Calculated properties

* amorphous HfO2 with 6.7 OH per nm², reaction O-H* + GaMe3 → O-GaMe2* + CH4 (GaMe3 = trimethylgallium) at a full inhibitor layer of butanethiol (bound by BuSH + OH* → C4H9S* + H2O; 3.3 per nm²), 1.19 nm² cell: r2SCAN+rVV10 (remark: not checked against measurements; one patch of a glass that a learned potential made) E_TS relative to the separated reactants 0.10 eV, activation barrier from the adsorbed state 1.07 eV, change in transition-state energy due to the inhibitor (inhibited − uninhibited, most favorable site on each) 0.75 eV, ΔE_r for forming the adsorbed products from the non-interacting reactants -1.09 eV, reaction energy from the separated reactants to the separated products -0.86 eV
* Ru(0001) with a (2×2) overlayer of 0.25 ML O in hcp hollow sites, reaction [C6H6N]* + MoCl5 → Cl* + [C6H6N]MoCl4* at a full inhibitor layer of aniline (bound by aniline → C6H6N* + ½ H2; 4.0 per nm²), in-plane cell area 1.76 nm²: r2SCAN+rVV10 (remark: not checked against measurements; an unconfirmed saddle) E_TS relative to the separated reactants 0.60 eV
* a-WO3 with 4.1 OH/nm² (W native oxide model), reaction O-H* + MoO2Cl2 → O-MoO2Cl* + HCl at a full inhibitor layer of butylphosphonic acid (bound by BuPO3H2 + OH* → PC4H10O3* + H2O; 1.4 per nm²), in-plane cell area 1.46 nm²: rev-vdW-DF2//r2SCAN+rVV10 (remark: not checked against measurements; an unconfirmed saddle; one patch of a glass that a learned potential made) E_TS relative to the separated reactants -0.18 eV, activation barrier from the adsorbed state 0.40 eV, change in transition-state energy due to the inhibitor (inhibited − uninhibited, most favorable site on each) -0.07 eV
* pristine Cu(111), reaction HfCp(OMe)3 → Hf(C5H5)(OMe)2* + OMe* (HfCp(OMe)3 = (cyclopentadienyl)trimethoxohafnium) at a full inhibitor layer of aniline (bound by aniline → C6H6N* + ½ H2; 5.4 per nm²), less one molecule per cell,, in-plane cell area 1.48 nm²: rev-vdW-DF2//r2SCAN+rVV10 (remark: not checked against measurements; a structure isn't fully relaxed; from a constrained structure, not a true saddle) E_TS relative to the separated reactants 2.24 eV, activation barrier from the adsorbed state 2.74 eV, change in transition-state energy due to the inhibitor (inhibited − uninhibited, most favorable site on each) 2.41 eV
* clean TiN(100), reaction [C3H7O]* + MoO2Cl2 → Cl* + [C3H7O]MoO2Cl at a full inhibitor layer of isopropanol (bound by iPrOH → C3H7O* + ½ H2; 5.0 per nm²), less one molecule per cell,, in-plane cell area 1.78 nm²: optB88-vdW//r2SCAN+rVV10 (remark: not checked against measurements) E_TS relative to the separated reactants -1.06 eV, activation barrier from the adsorbed state 0.53 eV, reaction energy from the separated reactants to the separated products -0.06 eV
* bare Mo(110), reaction Mo(CO)6 → Mo(CO)5* + CO* at a full inhibitor layer of N,N-dimethylaniline (bound by PhNMe2 → C8H10N* + ½ H2; 2.0 per nm²), less one molecule per cell,, 1.54 nm² cell: optB88-vdW//r2SCAN+rVV10 (remark: not checked against measurements; an unconfirmed saddle) E_TS relative to the separated reactants -4.49 eV, activation barrier from the adsorbed state 0.31 eV, change in transition-state energy due to the inhibitor (inhibited − uninhibited, most favorable site on each) -0.18 eV
* amorphous SiO2 with 4.1 OH per nm², reaction O-H* + HfCl4 → O-HfCl3* + HCl at a full inhibitor layer of benzoic acid (bound by PhCOOH + OH* → C7H5O2* + H2O; 3.4 per nm²), less one molecule per cell,, 1.45 nm² cell: r2SCAN+rVV10 (remark: not checked against measurements; one patch of a glass that a learned potential made; the slab has a lower form) E_TS relative to the separated reactants -0.50 eV, activation barrier from the adsorbed state 1.11 eV, change in transition-state energy due to the inhibitor (inhibited − uninhibited, most favorable site on each) 0.23 eV, ΔE_r for forming the adsorbed products from the non-interacting reactants -0.51 eV, reaction energy from the separated reactants to the separated products -0.67 eV
* θ-TaN(0001) terminated by a full layer of NH at the next N sites, reaction N-H* + MoF6 → N-MoF5* + HF, in-plane cell area 0.89 nm²: rev-vdW-DF2//r2SCAN+rVV10 (remark: r2SCAN+rVV10 missed its lab check on barriers; its electronic state is in doubt) E_TS relative to the separated reactants 0.18 eV
* pristine NiSi(010) in the Pnma setting, where b is the smallest lattice parameter, reaction Ru(tmm)(CO)3 → Ru(tmm)(CO)2* + CO* (Ru(tmm)(CO)3 = tricarbonyl(trimethylenemethane)ruthenium) at a full inhibitor layer of butanethiol (bound by BuSH → C4H9S* + H*; 4.4 per nm²), less one molecule per cell,, in-plane cell area 1.13 nm²: optB88-vdW//r2SCAN+rVV10 (remark: not checked against measurements; the reference layer relaxed to a lower form; the slab has a lower form) E_TS relative to the separated reactants 1.87 eV, activation barrier from the adsorbed state 2.25 eV, change in transition-state energy due to the inhibitor (inhibited − uninhibited, most favorable site on each) 3.01 eV, ΔE_r for forming the adsorbed products from the non-interacting reactants 0.54 eV
* pristine W(110), reaction [C4H9S]* + Hf(MeCp)2Me(OMe) → Me* + [C4H9S]Hf(MeCp)2(OMe) (Hf(MeCp)2Me(OMe) = methoxo(methyl)bis(methylcyclopentadienyl)hafnium) at a full inhibitor layer of butanethiol (bound by BuSH → C4H9S* + ½ H2; 6.1 per nm²), in-plane cell area 1.48 nm²: r2SCAN+rVV10 (remark: not checked against measurements; an inhibitor lifts off the surface, over an unknown barrier; from a constrained structure, not a true saddle) E_TS relative to the separated reactants 8.21 eV, activation barrier from the adsorbed state 8.78 eV
* hydroxylated w-ZnO(0001) with 5.6 bridging OH nm⁻², reaction O-H* + Ru(EtCp)2 → O-Ru(EtCp)* + EtCpH (Ru(EtCp)2 = bis(ethylcyclopentadienyl)ruthenium) at a full inhibitor layer of (dimethylamino)trimethylsilane (bound by SiMe3(NMe2) + H* → SiC3H9* + C2H7N; 2.8 per nm²), less one molecule per cell,, in-plane cell area 1.44 nm²: rev-vdW-DF2//r2SCAN+rVV10 (remark: not checked against measurements; an unconfirmed saddle; the polar slab has an unscreened field) E_TS relative to the separated reactants 1.64 eV, activation barrier from the adsorbed state 2.48 eV, change in transition-state energy due to the inhibitor (inhibited − uninhibited, most favorable site on each) 0.62 eV
* disordered RuO2 layer on Ru(0001), with 3.8 OH per nm² (a model of ruthenium's native oxide), reaction O-H* + Mo(NMe2)4 → O-Mo(NMe2)3* + HNMe2 (Mo(NMe2)4 = tetrakis(dimethylamido)molybdenum), in-plane cell area 1.57 nm²: optB88-vdW//r2SCAN+rVV10 (remark: r2SCAN+rVV10 missed its lab check on barriers; a lower path may exist; its electronic state is in doubt; one patch of a glass that a learned potential made) E_TS relative to the separated reactants -3.63 eV
* a-Al2O3 with an OH site density of 7.2 sites/nm², reaction O-H* + MoO2Cl2 → O-MoO2Cl* + HCl at a full inhibitor layer of (dimethylamino)dimethyl(octyl)silane (bound by SiMe2(nOct)(NMe2) + H* → SiC10H23* + C2H7N; 2.7 per nm²), less one molecule per cell,, in-plane cell area 1.11 nm²: rev-vdW-DF2//r2SCAN+rVV10 (remark: not checked against measurements; one patch of a glass that a learned potential made; the slab has a lower form; the top may be a constrained point on the way into the layer) E_TS relative to the separated reactants -0.31 eV
* amorphous Si3N4 film surface with NH2 and NH site densities of 4.3 and 4.3 nm⁻², respectively, reaction N-H* + HfCl4 → N-HfCl3* + HCl at a full inhibitor layer of (3-aminopropyl)triethoxysilane (bound by APTES → SiC9H22NO3* + H*; 1.7 per nm²), in-plane cell area 1.16 nm²: ωB97M-V//r2SCAN+rVV10 (remark: not checked against measurements; its edge-sharing tetrahedra may be unusually reactive; one patch of a glass that a learned potential made; the reference layer relaxed to a lower form; the slab has a lower form) E_TS relative to the separated reactants -0.53 eV, activation barrier from the adsorbed state 1.43 eV, change in transition-state energy due to the inhibitor (inhibited − uninhibited, most favorable site on each) 0.80 eV
* pristine Ta(110), reaction MoCl5 → MoCl4* + Cl* at a full inhibitor layer of aniline (bound by aniline → C6H6N* + ½ H2; 2.4 per nm²), less one molecule per cell,, in-plane cell area 1.23 nm²: r2SCAN+rVV10 (remark: not checked against measurements) E_TS relative to the separated reactants -7.28 eV, activation barrier from the adsorbed state 0.32 eV, ΔE_r for forming the adsorbed products from the non-interacting reactants -7.46 eV
* Si0.5Ge0.5(100) with OH on each dimer's Si and H on its Ge, on alternate sides of the row, reaction O-H* + HfCl4 → O-HfCl3* + HCl at a full inhibitor layer of (dimethylamino)trimethylsilane (bound by SiMe3(NMe2) + H* → SiC3H9* + C2H7N; 3.3 per nm²), less one molecule per cell,, in-plane cell area 1.22 nm²: ωB97M-V//r2SCAN+rVV10 (remark: not checked against measurements; one random arrangement of the alloy) E_TS relative to the separated reactants -0.36 eV, activation barrier from the adsorbed state 0.97 eV, change in transition-state energy due to the inhibitor (inhibited − uninhibited, most favorable site on each) 0.08 eV, ΔE_r for forming the adsorbed products from the non-interacting reactants -0.60 eV, reaction energy from the separated reactants to the separated products -0.33 eV
* a-MoO3 with 4.1 OH/nm² (Mo native oxide model), reaction O-H* + MoCl5 → O-MoCl4* + HCl at a full inhibitor layer of (dimethylamino)trimethylsilane (bound by SiMe3(NMe2) + H* → SiC3H9* + C2H7N; 2.7 per nm²), in-plane cell area 1.46 nm²: optB88-vdW//r2SCAN+rVV10 (remark: not checked against measurements; a surface atom is drawn up, over an unknown barrier; from a constrained structure, not a true saddle; may be too low, as electrons probably enter the slab's coarsely sampled conduction band; one patch of a glass that a learned potential made; the true top may be higher) E_TS relative to the separated reactants -0.46 eV, activation barrier from the adsorbed state 0.40 eV, change in transition-state energy due to the inhibitor (inhibited − uninhibited, most favorable site on each) -0.02 eV
* hydroxylated monoclinic ZrO2(-111), with 4.5 bridging OH per nm², reaction O-H* + Zr(NMe2)4 → O-Zr(NMe2)3* + HNMe2 (Zr(NMe2)4 = tetrakis(dimethylamido)zirconium) at a full inhibitor layer of acetylacetone (enol) (bound by Hacac + OH* → C5H7O2* + H2O; 3.0 per nm²), 1.33 nm² cell: optB88-vdW//r2SCAN+rVV10 (remark: not checked against measurements; the inhibitors move aside, over an unknown barrier) E_TS relative to the separated reactants 1.83 eV, activation barrier from the adsorbed state 2.67 eV, change in transition-state energy due to the inhibitor (inhibited − uninhibited, most favorable site on each) 4.17 eV, ΔE_r for forming the adsorbed products from the non-interacting reactants 1.81 eV, reaction energy from the separated reactants to the separated products 0.88 eV
* hydroxylated hexagonal La2O3(0001), with 10.0 OH per nm², reaction O-H* + HfCl4 → O-HfCl3* + HCl at a full inhibitor layer of aniline (bound by aniline + OH* → C6H6N* + H2O; 3.3 per nm²), 1.20 nm² cell: rev-vdW-DF2//r2SCAN+rVV10 (remark: not checked against measurements; from a constrained structure, not a true saddle; the slab has a lower form; the surface has many forms, and lower ones may exist) E_TS relative to the separated reactants 0.71 eV, activation barrier from the adsorbed state 1.24 eV, change in transition-state energy due to the inhibitor (inhibited − uninhibited, most favorable site on each) 2.80 eV
* Si(100)-(2×1) with one Si–NH2 and one Si–H per dimer and all Si–NH2 sites along the same edge of the row, reaction Si-H* + Hf(MeCp)2Me(OMe) → Si-Hf(MeCp)2(OMe)* + CH4 (Hf(MeCp)2Me(OMe) = methoxo(methyl)bis(methylcyclopentadienyl)hafnium), in-plane cell area 1.18 nm²: HSE06-D3(BJ)//r2SCAN+rVV10 (remark: r2SCAN+rVV10 missed its lab check on barriers) E_TS relative to the separated reactants 0.55 eV
* amorphous TiO2 with 4.1 OH per nm², reaction Ru(acac)2(CO)2 → RuC12H14O6* (in which its C bonds to the surface's O; Ru(acac)2(CO)2 = bis(acetylacetonato)dicarbonylruthenium), 1.46 nm² cell: r2SCAN+rVV10 (remark: this method missed its lab check on barriers; one patch of a glass that a learned potential made) E_TS relative to the separated reactants -0.17 eV
* pristine Ir(111), reaction [C4H9S]* + HfCl4 → Cl* + [C4H9S]HfCl3 at a full inhibitor layer of butanethiol (bound by BuSH → C4H9S* + ½ H2; 5.7 per nm²), less one molecule per cell,, in-plane cell area 1.59 nm²: rev-vdW-DF2//r2SCAN+rVV10 (remark: not checked against measurements; from a constrained structure, not a true saddle; the top may be a constrained point on the way into the layer) E_TS relative to the separated reactants 0.95 eV
* OH-terminated wz-CoO(0001), 5.7 bridge-bonded OH per nm², a model for cobalt's native oxide, reaction O-[C6H11]* + HfCl4 → O-HfCl3* + [C6H11]Cl* at a full inhibitor layer of 3-hexyne (bound by hexyne + H* → C6H11*; 2.8 per nm²), less one molecule per cell,, in-plane cell area 1.40 nm²: r2SCAN+rVV10 (remark: not checked against measurements; an unconfirmed saddle) E_TS relative to the separated reactants -0.09 eV, activation barrier from the adsorbed state 2.98 eV